indium niobate (C2/m), Pb-on-In substitution (Pb_In), substitution level 1/6 by r2SCAN -> unit-cell parameter a 13.38 Å, unit-cell edge length b 3.887 Å, unit-cell parameter c 7.034 Å, average distance from the impurity site to the 6 nearest atoms 2.327 Å, ΔV/V (per-atom volumes) 1.838 %
tin ditelluride (C2/m), Sb-on-Te substitution (Sb_Te), substitution level 1/16 by rVV10 -> unit-cell parameter a 7.742 Å, unit-cell edge length b 4.491 Å, unit-cell parameter c 5.687 Å, average distance from the impurity site to the 6 nearest atoms 3.192 Å, ΔV/V (per-atom volumes) 0.401 %
4H(b)-tantalum diselenide, Au-on-Ta substitution (Au_Ta) (site 1 of 2), with 6.25% gold by r²SCAN+D3(BJ) -> unit-cell parameter a 3.483 Å, unit-cell parameter c 25.23 Å, average distance from the impurity site to the 6 nearest atoms 2.679 Å, ΔV/V (per-atom volumes) 0.863 %
Sc4GeC2Bi (P-6m2), B-on-C substitution (B_C), substitution level 1/8 by r2SCAN -> unit-cell parameter a 3.415 Å, unit-cell parameter c 14.33 Å, average distance from the impurity site to the 6 nearest atoms 2.350 Å, ΔV/V (per-atom volumes) 1.549 %
Ca3SiO (Imma), S-on-Si substitution (S_Si), substitution level 1/6 by r2SCAN -> unit-cell parameter a 6.621 Å, unit-cell edge length b 9.381 Å, unit-cell parameter c 6.646 Å, average distance from the impurity site to the 12 nearest atoms 3.380 Å, ΔV/V (per-atom volumes) -0.503 %
Ni9ScMg2 (R-3m) by r2SCAN -> unit-cell parameter a 4.737 Å, unit-cell parameter c 23.38 Å
Bi2Te3-type indium(III) telluride (R-3m), Ga-on-In substitution (Ga_In), substitution level 1/14 by rVV10 -> unit-cell parameter a 4.374 Å, unit-cell parameter c 28.93 Å, average distance from the impurity site to the 6 nearest atoms 3.032 Å, ΔV/V (per-atom volumes) -0.764 %
AgZn (Fd-3m) by r2SCAN -> unit-cell parameter a 7.960 Å, volumetric mass density 9.126 g/cm^3, mean nearest-neighbor separation 2.814 Å, mean nearest-neighbour (NN) distance of silver for a coordination number of 12 2.814 Å
AlInLi2Se4 (I-42m), Pb-on-In substitution (Pb_In), substitution level 1/4 by r2SCAN -> unit-cell parameter a 5.738 Å, unit-cell parameter c 12.06 Å, average distance from the impurity site to the 4 nearest atoms 2.790 Å, ΔV/V (per-atom volumes) 1.546 %
NiCoLa2N (P4/mmm) by PBEsol -> unit-cell parameter a 5.117 Å, unit-cell parameter c 3.508 Å, volumetric mass density 7.403 g/cm^3, mean nearest-neighbor separation 2.345 Å, mean nearest-neighbour (NN) distance of lanthanum for a coordination number of 2 2.558 Å
Zn2AgBO4 (I222) by r2SCAN -> unit-cell parameter a 4.761 Å, unit-cell edge length b 4.762 Å, unit-cell parameter c 7.362 Å, volumetric mass density 6.237 g/cm^3, mean nearest-neighbor separation 1.722 Å, mean nearest-neighbour (NN) distance of boron for a coordination number of 4 1.488 Å
NiCo7SiGe3 (Pm) by PBEsol -> unit-cell parameter a 4.923 Å, unit-cell edge length b 3.741 Å, unit-cell parameter c 7.112 Å